Calculated properties

Formula & System & Method & Remark & Formation energy relative to CH$_{4}$(g) and H$_{2}$(g) [eV] & Adsorption energy penalty vs. the clean surface (positive = weaker binding) [eV] \\
\hline
cyclo[C(CC)CHCHCHCH] adsorbed on Mo(110) precovered with 10.7 O per nm² & 1.12 nm² cell & optB88-vdW//rev-vdW-DF2 & the same calculation in rev-vdW-DF2 missed its lab check on clean surfaces; the layer rearranges into a higher form than its reference, and a lower one may exist; the layer has a lower arrangement that the search missed & 8.37 & 2.43 \\